Calculated properties

Formula  Symmetry  Case  Method  Remark  Surface energy [J/m2]
triclinic As1 Br1 La4 Sc4 Se10(1 0 0) surface  P1, triclinic  -  r2SCAN  -  0.6
Ba12H5F19  P-42m  (110) surface  r2SCAN  -  0.5
Hg8Cd7PdO16  P-1  (010) surface  r2SCAN  perhaps lowered by a distortion  0.7
trigonal Al35 H3 P36(112̄0) surface  P3m1, trigonal  -  r2SCAN  -  0.9
cubic K6 O9 S2(1 1 1) surface  Fm3̄m, cubic  -  r2SCAN  -  0.2
orthorhombic C4 Re1 Sc3(1 0 1) surface  Immm, orthorhombic  -  r2SCAN  -  2.2
trigonal B1 In1 Pd8(0001) surface  P3̄m1, trigonal  -  PBEsol  -  1.4
Fe6Ga  R-3m  (01-15) surface  r2SCAN  -  2.2
SrAl2Te4  Fddd  (100) surface  r²SCAN+rVV10  may be polar  0.8
orthorhombic Li3 O4 V1(1 1 0) surface  Pmn2₁, orthorhombic  -  r²SCAN+rVV10  -  0.7
monoclinic S1 Te2(3 1 0) surface  C2, monoclinic  -  r²SCAN+rVV10  -  0.3
cubic Os1 Re7(1 1 0) surface  Fm3̄m, cubic  -  r2SCAN  -  3.3